When the reaction Al(OCH3)3* + 3 H* (on O) → Al vacancy holding 3 H + Al(OCH3)3(g) at a top Al atom (originally bonded to 3 O) on pristine α-Al₂O₃(0001) (1.37 nm² cell) is calculated with rev-vdW-DF2//r2SCAN+rVV10 (remark: not checked against measurements), the E_des(etch product) is 5.82 eV.
We ran rev-vdW-DF2//r2SCAN+rVV10 on the reaction In* + 3 F* → In vacancy + InF3(g) at a top In atom (originally bonded to 6 F) on (011̄2)-oriented InF₃ surface (1.17 nm² cell) (remark: not checked against measurements) and found that its E_des(etch product) is 4.30 eV.
When the reaction Hf(PMe3)2* + 4 F* → HfF4(PMe3)2(g) at the added Hf atom (originally bonded to 6 F) on HfF₄(100) with a single HfF₄ unit added (1.52 nm² cell) is calculated with RPBE//r2SCAN+rVV10 (remark: not checked against measurements; a state may be metastable), the E_des(etch product) is 0.22 eV.
When the reaction Ga(hfac)3* → Ga vacancy + Ga(hfac)3(g) at a top Ga atom (originally bonded to 5 F) on GaF3(01-12) at its fivefold site (2.01 nm² cell) is calculated with RPBE//r2SCAN+rVV10 (remark: not checked against measurements; a state may be metastable; crowded by its periodic images), the E_des(etch product) is -2.50 eV.
When the reaction Hf* + 4 F* → Hf vacancy + HfF4(g) at a top Hf atom (originally bonded to 5 F and 1 O) on F-covered amorphous HfO₂ (6.7 F atoms/nm²) (1.19 nm² cell) is calculated with rev-vdW-DF2//r2SCAN+rVV10 (remark: not checked against measurements; one patch of a glass that a learned potential made; the surface is metastable, as it has a lower form), the E_des(etch product) is 3.40 eV.
When the reaction Ni(SCH3)* + Cl* → Ni vacancy + NiCl(SCH3)(g) at a top Ni atom (originally bonded to 5 Cl) on (101̄4)-oriented NiCl₂ surface (1.44 nm² cell) is calculated with rev-vdW-DF2//r2SCAN+rVV10 (remark: not checked against measurements), the E_des(etch product) is 3.10 eV.
We ran rev-vdW-DF2//r2SCAN+rVV10 on the reaction Mg(CH3CN)* + 2 Cl* → Mg vacancy + MgCl2(CH3CN)(g) at a top Mg atom (originally bonded to 5 Cl) on (101̄4)-oriented MgCl₂ surface (1.56 nm² cell) (remark: not checked against measurements) and found that its E_des(etch product) is 2.88 eV.
We ran ωB97M-V//r2SCAN+rVV10 on the reaction Al(acac)* + 2 F* → Al vacancy + AlF2(acac)(g) at a top Al atom (originally bonded to 5 F) on amorphous AlF₃ model (1.39 nm² cell) (remark: not checked against measurements; one site of one small amorphous model) and found that its E_des(etch product) is 3.56 eV.
We ran rev-vdW-DF2//r2SCAN+rVV10 on the reaction Hf(SCH3)2* + 2 F* → Hf vacancy + HfF2(SCH3)2(g) at a top Hf atom (originally bonded to 6 F) on (100)-oriented HfF₄ surface (1.52 nm² cell) (remark: not checked against measurements; a state may be metastable) and found that its E_des(etch product) is 3.16 eV.
When the reaction In(hfac)3* + 3 H* (on O) → In vacancy holding 3 H + In(hfac)3(g) at a top In atom (originally bonded to 5 O) on adsorbate-free In₂O₃(111) (bixbyite) (1.78 nm² cell) is calculated with HSE06-D3(BJ)//r2SCAN+rVV10 (remark: not checked against measurements; a state may be metastable; crowded by its periodic images), the E_des(etch product) is 3.48 eV.
We ran HSE06-D3(BJ)//r2SCAN+rVV10 on the reaction Sn(acac)4* → Sn vacancy + Sn(acac)4(g) at a top Sn atom (originally bonded to 5 O and 1 F) on fluorinated rutile SnO₂(110) surface with F coverage of 9.3 nm⁻² (1.29 nm² cell) (remark: not checked against measurements; a state may be metastable; crowded by its periodic images; sensitive to the slab's thickness) and found that its E_des(etch product) is 3.14 eV.
We ran r2SCAN+rVV10 on the reaction Ga(PMe3)* + 3 F* → Ga vacancy + GaF3(PMe3)(g) at a top Ga atom (originally bonded to 3 F and 2 O) on (010) surface of fluorinated β-Ga₂O₃, 11.6 F atoms/nm² (1.37 nm² cell) (remark: not checked against measurements; the surface is metastable, as it has a lower form) and found that its E_des(etch product) is 5.64 eV.
We ran HSE06-D3(BJ)//r2SCAN+rVV10 on the reaction Al(C2H5)3* → Al vacancy + Al(C2H5)3(g) at a top Al atom (originally bonded to 4 F and 2 O) on amorphous AlOF (in a rebuilt form of the surface, 1.39 nm² cell) (remark: not checked against measurements; a state may be metastable; one site of one small amorphous model) and found that its E_des(etch product) is 2.06 eV.
We ran HSE06-D3(BJ)//r2SCAN+rVV10 on the reaction Hf(hfac)3* + F* → Hf vacancy + HfF(hfac)3(g) at a top Hf atom (originally bonded to already come out onto the surface, 6.3 Å from its site, and has 6 F) on F-terminated m-HfO₂(1̄11) (18.3 F nm⁻²) (in a rebuilt form of the surface, 1.31 nm² cell) (remark: not checked against measurements; crowded by its periodic images; the surface has many rebuilt forms, and lower ones may exist; the surface is metastable, as it has a lower form) and found that its E_des(etch product) is 2.76 eV.
We ran RPBE//r2SCAN+rVV10 on the reaction ZnCl2(en)* + 2 H* (on O) → Zn vacancy holding 2 H + ZnCl2(en)(g) (en = ethylenediamine) at a top Zn atom (originally bonded to 3 O) on clean wurtzite ZnO(101̄0) surface (1.34 nm² cell) (remark: not checked against measurements; a state may be metastable) and found that its E_des(etch product) is 1.57 eV.
We ran rev-vdW-DF2//r2SCAN+rVV10 on the reaction Ir(HCOO)* → Ir(HCOO)(g) at the added Ir atom (originally bonded to 3 Ir) on adatom on Ir(111) (1.59 nm² cell) (remark: not checked against measurements; another spin state is close in energy) and found that its E_des(etch product) is 6.26 eV.
When the reaction ZrBr* + 3 F* → Zr vacancy + ZrF3Br(g) at a top Zr atom (originally bonded to 6 F) on (100) surface of β-ZrF₄ (1.54 nm² cell) is calculated with ωB97M-V//r2SCAN+rVV10 (remark: not checked against measurements), the E_des(etch product) is 3.43 eV.
When the reaction Co(CO)* + 2 Cl* → Co vacancy + CoCl2(CO)(g) at a top Co atom (originally bonded to 5 Cl) on (101̄4)-oriented CoCl₂ surface (1.49 nm² cell) is calculated with RPBE//r2SCAN+rVV10 (remark: not checked against measurements; another spin state is close in energy), the E_des(etch product) is 0.35 eV.
We ran rev-vdW-DF2//r2SCAN+rVV10 on the reaction La(hfac)3* → La vacancy + La(hfac)3(g) at a top La atom (originally bonded to 9 F) on (0001)-oriented LaF₃ surface (1.33 nm² cell) (remark: not checked against measurements; a state may be metastable; crowded by its periodic images) and found that its E_des(etch product) is 3.82 eV.
We ran ωB97M-V//r2SCAN+rVV10 on the reaction ScBr3* → Sc vacancy + ScBr3(g) at a top Sc atom (originally bonded to 5 F) on ScF3(100) at its fivefold site (1.62 nm² cell) (remark: not checked against measurements; a state may be metastable; the vacancy's form may be peculiar to r2SCAN+rVV10) and found that its E_des(etch product) is 5.30 eV.
When the reaction Zn(CH3CN)2* + 2 Cl* → Zn vacancy + ZnCl2(CH3CN)2(g) at a top Zn atom (originally bonded to 4 Cl) on (100) crystal face of the δ form of ZnCl₂ (1.82 nm² cell) is calculated with rev-vdW-DF2//r2SCAN+rVV10 (remark: not checked against measurements; a state may be metastable), the E_des(etch product) is 2.01 eV.